Task: estimate the DFT (r2SCAN) result for orthorhombic ordered W$_{0.8}$Mo$_{0.2}$C [Amm2].
Answer: density of states within about 0.2 eV of the Fermi level 0.145 states/eV per atom

Q: What does N12 give for orthorhombic ordered Ge$_{1.5}$Si$_{1.5}$C [Pmm2] (at 4.5 GPa)?
A: The density of states within about 0.2 eV of the Fermi level is 0.067 states/eV per atom.

Q: What does hybrid DFT (HSE06) give for trigonal Al2 Fe7 [P$\bar{3}$m1] (at 6 GPa) (remark: doubtful: the cell isn't fully relaxed)?
A: The density of states within about 0.2 eV of the Fermi level is 0.312 states/eV per atom, the spin polarisation near the Fermi level is -14.21 % and the largest spin moment on one atom is 2.950 μB.

Task: estimate the LAK result for orthorhombic Pd1 Pt1 Ta2 [Cmmm] (+1.5% biaxial strain in the (001) plane, other dimensions held).
Answer: density of states within about 0.2 eV of the Fermi level 0.621 states/eV per atom, mean Fermi velocity 5.413 10⁵ m/s and mean in-plane stress, positive in tension 7.368 GPa

Task: estimate the AM05 result for hexagonal Co1 Si1 V1 [P$\bar{6}$2m].
Answer: density of states within about 0.2 eV of the Fermi level 1.118 states/eV per atom and largest spin moment on one atom 0.000 μB

Q: What does r²SCAN+D3(BJ)-ATM give for orthorhombic Ca2 Mg1 Pd2 [Immm] (+2.4% biaxial strain in the (001) plane)?
A: The density of states within about 0.2 eV of the Fermi level is 0.404 states/eV per atom, the energy relative to the unstrained cell is 9.207 meV/atom and the mean in-plane stress, positive in tension is 2.721 GPa.

Task: estimate the rSCAN result for Ge2C [I-4m2].
Answer: density of states within about 0.2 eV of the Fermi level 0.027 states/eV per atom

Q: What does DFT-LDA give for tetragonal O1 S1 Sb1 [I4/mmm] (-2% uniaxial strain along [110])?
A: The density of states within about 0.2 eV of the Fermi level is 0.095 states/eV per atom.